Calculated properties

Formula; Space group; Functional; Remark; Polycrystalline shear modulus in the Voigt-Reuss-Hill approximation [GPa]; VRH-averaged elastic modulus E [GPa]; VRH Poisson's ratio; Longitudinal acoustic velocity (polycrystalline average) [km/s]; Transverse acoustic velocity vT in polycrystalline form [km/s]; Debye temperature from elastic constants [K]
Au5Pt3; Cmmm; PET-MAD-S 1.6 (machine-learned potential); doubtful: it relaxed to a cell whose proportions differ from the given one's by over 8%; 30.18; 84.91; 0.407; 3.144; 1.247; 164.3